{"compound": "HfO2", "space_group": "Pca21", "system": "Al on Hf's site next to Si on Hf's site, charge 0, spin 1/2, about C1 symmetry, nucleus: O with 1 Si at 1.66 Å and 2 Hf at 2.19 to 2.34 Å, 2.57 Å from the atom with the most spin", "method": "r²SCAN on HSE06 geometries", "remark": "a lower, rearranged state exists; the electron may be partly the host's own; in a test radical the isotropic part was over 25% off the all-electron value", "isotropic ¹⁷O hyperfine constant A_iso [MHz]": -19.0, "A_dip(¹⁷O) (A∥ = A_iso + 2A_dip) [MHz]": -12.7}
{"compound": "amorphous oxide with a metal composition of In:Ga:Zn = 2:3:1", "system": "O atom (bonded to 3 Ga at 1.86 to 2.10 Å), pristine structure from quench run 4", "method": "r²SCAN with semicore states", "remark": "such values missed their lab check; a learned potential made the glass; the sign means little, as η is near 1", "¹⁷O quadrupolar coupling constant C_Q [MHz]": 3.95}
{"compound": "HfZrO4", "space_group": "Pc", "system": "S on O's site, polar orthorhombic phase, Hf and Zr in alternate (001) planes, charge +3, spin 1/2, on the O site with 2 Hf and 1 Zr at a mean 2.11 Å, about C1 symmetry, nucleus: Zr with 7 O at 1.97 to 2.37 Å, 4.38 Å from the atom with the most spin", "method": "DD-PBE0 on HSE06 geometries", "remark": "this charge is never the stable one; the isotropic part lacks core polarization", "anisotropic component (A∥ − A_iso)/2 of the ⁹¹Zr hyperfine tensor [MHz]": -4.78}
{"compound": "CoSi2 (cobalt disilicide)", "space_group": "Fm-3m", "system": "Fe substitutional on Si", "method": "PBEsol on r²SCAN geometries", "remark": "not checked against measurements", "heat of solution of iron (references: bulk Fe and bulk Si) [eV]": 1.10}
{"compound": "reaction NiCp2(g) + 25/2 O2(g) → Ni(s) + 10 CO2(g) + 5 H2O(g)", "method": "ωB97M(2) with measured sublimation enthalpies", "remark": "the same calculation in ωB97M-V missed its lab check", "298 K reaction enthalpy [eV]": -55.01}
{"compound": "amorphous oxide with a metal composition of In:Ga:Zn = 5:1:6", "system": "Ga atom (bonded to 5 O; to 4 O without the defect; 2.59 Å from the defect) at interstitial H (charge -1; as a hydroxyl; nearest metals Zn at 2.4 Å, Zn at 2.4 Å, Zn at 2.4 Å, Ga at 2.6 Å and In at 2.7 Å)", "method": "r2SCAN meta-GGA", "remark": "such values missed their lab check; a learned potential made the glass; it may ionize in a larger cell; metals trap two of the electrons, and in HSE06 such forms are almost never as stable as charge +1; includes a lasting rearrangement of the glass", "nuclear quadrupole coupling constant C_Q of ⁷¹Ga [MHz]": -18.6, "ηQ": 0.53}
{"compound": "hydroxylated α-quartz SiO2(10-10) with 7.6 vicinal silanols nm⁻²", "system": "etch step (*O)3Si(OH) + HF(g) → (*O)2SiF(OH) + *OH (HF breaking the Si-O back bond), 1.31 nm² surface cell", "method": "HSE06-D3(BJ)//r²SCAN+rVV10", "remark": "r2SCAN+rVV10 missed its lab check on barriers", "forward barrier from the adsorbed state [eV]": 2.08, "TS energy relative to isolated reactants [eV]": 1.44}
{"compound": "GaAs (F-43m) at a substitutional Al doping level of 3.4×10²⁰ cm⁻³ (Ga-site dopant fraction x = 1.56%)", "system": "non-SOC calculation, ordered array of neutral impurities, host at its undoped r2SCAN lattice constants", "method": "r2SCAN meta-GGA", "remark": "the same calculation in HSE06 missed its lab check", "calculated doping-induced change in the separation of the host-like conduction and valence band edges [eV]": 0.022}
{"compound": "aqueous species Sn(C6H5O7)(OH)2(H2O)⁻", "system": "octahedral, singlet, ligand bound by 1 alcohol O and 2 carboxyl O, protonated at carboxyl O; ligand, in any protonation state: citrate", "method": "B3LYP-D4/C-PCM with no outer waters", "bond distance d(O–H) for the H with the most positive atomic charge [angstrom]": 0.974, "vibrational ZPE [kJ mol⁻¹]": 444.2, "CN of Sn": 6}
{"compound": "otherwise clean AlN(10-10) surface", "system": "reaction Al(CH3)2* + H* → AlCH3* + CH4(g) (elimination from an adsorbed fragment; the group's CH3 leaves with the other site's H) at two bonded surface atoms (Al-H and N-Al(CH3)2), 1.23 nm² supercell", "method": "r²SCAN+rVV10", "remark": "its k-points omit Γ, so the gap may be too wide; the surface rearranged as it relaxed", "highest occupied orbital energy E_HOMO of the unreacted slab (vacuum level at zero) [eV]": -6.14, "slab LUMO energy relative to vacuum before the reaction step [eV]": -2.72, "slab HOMO energy vs. vacuum after reaction (any gas-phase product removed) [eV]": -4.57, "energy of the slab's lowest unoccupied state relative to the vacuum level after reaction and removal of any gas-phase product [eV]": -2.62}
{"compound": "CoAl (cobalt aluminide)", "space_group": "Pm-3m", "system": "sheared along [-1-11] on (123), cell otherwise free to relax", "method": "r2SCAN meta-GGA", "τ_true at shear strain γ = 21% [GPa]": 13.9, "τ_true at shear strain γ = 24.5% [GPa]": 14.3, "τ_true at shear strain γ = 28% [GPa]": 14.4, "τ_true at shear strain γ = 31.5% [GPa]": 14.2, "τ_true at shear strain γ = 35% [GPa]": 13.6}
{"compound": "amorphous HfO2/amorphous InGaZnO4 heterostructure", "system": "O atom (bonded to 1 O at 1.46 Å and 2 Hf at 2.25 to 2.29 Å; bonded to the added O; 1.9 Å into the amorphous HfO2 from the interface) at interstitial O (charge 0; 0.5 Å into the amorphous HfO2 from the interface) in a stack", "method": "HSE06 ΔSCF", "remark": "atoms' shifts narrowly missed their lab check; one small model of the interface", "ΔBE(O 1s) vs. the interior mean of defect-free amorphous HfO2 [eV]": 2.62}